Computed values

When BaIrRhCu [R3m] is calculated with hybrid DFT (HSE06), the calculated Eg is 0.0 eV.
When Sr2SbSnP(0 1 0) surface [P2_1/m] (thickness t = 17.6 Å) is calculated with optB88-vdW, the calculated Eg is 0.4 eV.
When W2Mo3S5Se5 [Cm] is calculated with rVV10, the calculated Eg is 0.8 eV.
We ran DFT (PBEsol) on Mn2FePdNi2(1 1 0) surface [P4mm] (thickness t = 5.8 Å) and found that its calculated Eg is 0.0 eV.
When Sc2GeTe4 [P-1] is calculated with HSE03+SOC, the calculated Eg is 0.6 eV.
We ran DD-r2SCANH on Pb2HgO2Cl2 [C2/m] and found that its calculated Eg is 3.9 eV.
When GaBi2(1 0 0) surface [I4/mmm] (thickness t = 9.3 Å) is calculated with HSE12s, the calculated Eg is 0.0 eV.
We ran SCAN+rVV10 on LuTeH(11-20) surface [P-6m2] (thickness t = 7.7 Å) and found that its calculated Eg is 1.7 eV.